DFT results

ZrGa in Cmcm, (131) surface by r²SCAN -> surface energy 1.96 J/m²
ScZr2In in P4/mmm, (112) surface by r2SCAN+rVV10 -> surface energy 1.85 J/m²
tetragonal yttrium niobium silicide (YNbSi) in #129, (0 0 1) surface plane by GGA-PBEsol -> surface energy 0.97 J/m²
tetragonal thallium calcium zinc chloride (Tl24CaZn7Cl40) in #119, (1 0 1) surface plane by r²SCAN -> surface energy 0.17 J/m²